{"compound": "Mo₂W₂ReS₉Te", "space_group": "Cm", "method": "DFT-r2SCAN", "remark": "doubtful: it includes the strain energy of another functional's geometry", "energy of mixing from Mo4ReS9Te and W4ReS9Te in the Cm structure [meV/atom]": 0.319}